First-principles data

When Co replacing Si at the (114)[11̄0] STGB in C11b MoSi₂ (most energetically favourable site, 1 impurity atom per 0.81 nm²) is calculated with DFT-r2SCAN, the solute-to-nearest-Si distance for the Co solute is 2.13 Å, the solute-to-nearest-Mo distance for the Co solute is 2.57 Å, the atoms-in-molecules (AIM) charge of the Co solute atom is -0.91 e, the Hirshfeld magnetic moment of the Co solute is 0.00 μB and the Co solute Voronoi volume is 12.0 Å3.